Computed values

| Formula | Space group | System | Method | Remark | Result |
|---|---|---|---|---|---|
| a-SiO2 functionalized with OH at 4.1 groups/nm² | - | surface Si atom (bonded to 3 O, and to O of the adsorbate; 1.3 Å below the adsorbate-free surface's top heavy atom) beside reacted butanal (inserted into a surface Si-O bond), at a coverage of 0.69/nm² | r2SCAN ΔSCF on r2SCAN+rVV10 geometries | its lab check passed, but had no case like this; one small patch, and a learned potential made the glass; the surface is metastable, as it has a lower form; other products may be lower | Si 2p3/2 binding energy (referenced to the vacuum level of the adsorbate-free surface, calibrated to one measured line) 108.96 eV; Si 2p3/2 binding energy shift relative to the substrate peak 0.10 eV; Si 2p3/2 CLS in the initial-state approximation, relative to the substrate peak -0.06 eV; Si 2p3/2 final-state shift vs. the substrate line 0.16 eV |
| InAs (F-43m) with 6.25% of the As atoms replaced by P (1.1×10²¹ cm⁻³) | - | periodically repeated neutral impurity, at the pure host's r2SCAN+rVV10 lattice constants, SOC not included | HSE06 on r2SCAN geometries | this method missed its lab check | calculated energy gap change due to doping, between the band edges of host character 0.022 eV |
| a 4-atom Ag cluster on bare TiC(100) | - | lowest form found, unreacted with the surface | r2SCAN+rVV10 | this method missed its lab check | island binding energy per atom with respect to well-separated adatoms (> 0 if bound) 0.54 eV; energy cost of splitting off one atom as an isolated adatom 0.69 eV; formation energy per atom relative to the bulk metal 0.81 eV; average energy per atom needed to remove all atoms of the cluster from the surface to vacuum as free atoms 2.36 eV; binding energy relative to separate adsorbed clusters of 2 and 2 atoms (positive if bound) 1.15 eV |
| Mo(110)-(2×1) with 0.5 ML of O in threefold hollow sites | - | surface Mo atom (bonded to O and 10 Mo, and to O of the adsorbate; 1.1 Å below the adsorbate-free surface's top heavy atom) beside the adsorbed product of the step MeOH → OMe* + H* (MeOH dissociates at a bond to H), at a coverage of 0.89/nm² | PBEsol ΔSCF on r2SCAN+rVV10 geometries | the product may have lower forms | Mo 3d5/2 XPS peak position on a Fermi-referenced binding-energy scale calibrated with one measured line 228.20 eV; Mo 3d5/2 binding energy shift relative to the substrate peak 0.30 eV |
| Mg-doped polar orthorhombic Hf0.5Zr0.5O2 (Pca2₁) with Mg on 3.12% of cation sites and charge-compensating vacancies on 1.56% of O sites | - | (111) film, +1% biaxial strain, Zr16Hf15MgO63 SQS cell, homogeneous polarization switching with polar and spacer layers interchanged | DFT (r2SCAN) | the same calculation in r2SCAN+rVV10 missed its lab check; another path to the same state is lower; real films switch at far lower fields | theoretical intrinsic coercivity from the steepest slope of the polarization-reversal path, forward 11.5 MV/cm; intrinsic coercive field from the maximum slope of the switching path, backward 9.4 MV/cm |
| bare C54-TiSi2(001) | - | (dimethylamino)trimethylsilane adsorbed, 1.57 nm² cell | r2SCAN+rVV10 | includes a rearrangement of the surface; the slab has a lower form | supercell dipole moment change due to adsorption, positive when the positive end points to the vacuum 0.52 e Å; adsorbate-induced work function shift -0.61 eV; shift in the adsorption energy due to zero-point vibrations 0.06 eV; entropy of adsorption in the harmonic approximation at 250 °C and 1 bar -213 J/(mol K) |
| 4H-SiC | P63mc | interstitial Na, 4H polytype, charge +1, no free-carrier scattering, averaged over directions | PBEsol (partly with r2SCAN force constants) + T-matrix and Boltzmann transport | the same calculation in r2SCAN missed its lab check on dopants that give free carriers; the defect's scattering is probably a little low; from a small supercell, whose images affect the defect strongly | defect concentration for a 10% reduction in lattice thermal conductivity at room temperature 1.5e+19 cm⁻³; defect concentration for a 50% reduction in lattice thermal conductivity at room temperature 2.8e+20 cm⁻³ |
| clean (0001) surface of ruthenium | - | reaction Hf(MeCp)2Me(OMe) → C14H19HfO* + H* (by C-H scission; Hf(MeCp)2Me(OMe) = methoxo(methyl)bis(methylcyclopentadienyl)hafnium) at a full inhibitor layer of ethanol (bound by EtOH → C2H5O* + ½ H2; 5.7 per nm²), less one molecule per cell,, 10 Pa gas pressure, 1.57 nm² cell | transition-state theory on r2SCAN+rVV10 | not checked against measurements; an unconfirmed saddle; the inhibitors move aside, over an unknown barrier; with estimated vibrations | Arrhenius Ea of the reaction from the adsorbed state at 250 °C 0.53 eV; log10 of the forward prefactor in s⁻¹ at 250 °C, with the adsorbed state as the initial state 10.5; log10 of the rate constant from the adsorbed state in s⁻¹ at 250 °C 5.4; log10 of the reverse rate constant in s⁻¹ at 250 °C 8.7; log10 of the reactive sticking probability at 250 °C -7.7 |